Calculated properties

* bare wurtzite ZnO(10-10), surface Zn atom (bonded to 3 O, and to N of the adsorbate; 0.1 Å above the adsorbate-free surface's top heavy atom; one of 2 alike) beside the adsorbed product of the step SiH(NMe2)3 → SiH(NMe2)2* + NMe2*, coverage 0.75 per nm²: HSE06 ΔSCF on r²SCAN+rVV10 geometries (remark: its lab check passed, but had no case like this; the product may have lower forms) Zn 2p3/2 core-level shift with respect to the substrate line -0.19 eV
* a-InGaZnO<sub>4</sub> functionalized with OH at 6.9 groups/nm², surface Zn atom (bonded to 4 O; 2.6 Å below the adsorbate-free surface's top heavy atom) beside the adsorbed product of the step O-H* + O-AlEt2* → (O)2AlEt* + C2H6 (earlier: AlEt3 monomer binds at O-H and loses Et as C2H6), surface coverage 0.86 nm⁻²: PBEsol ΔSCF on r²SCAN+rVV10 geometries (remark: its lab check passed, but had no case like this; one small patch, and a learned potential made the glass; the surface is metastable, as it has a lower form; the product may have lower forms) Zn 2p3/2 core-level shift with respect to the substrate line 0.12 eV